DFT results

- cubic AsGa (F4̄3m, no. 216), As_Ga at the Ga core of the 90° Shockley partial dislocation, Burgers vector 1/6⟨112⟩, line along ⟨110⟩, glide plane (111), core structure: glide set, with the double-period reconstruction, one defect per 16.0 Å of line: r2SCAN meta-GGA distance from As to its nearest atom (in the bulk, charge +1) 2.55 Å, Löwdin charge of As (in the bulk, charge +1) 0.22 e, Hirshfeld moment of As (in the bulk, charge +1) 0.07 μB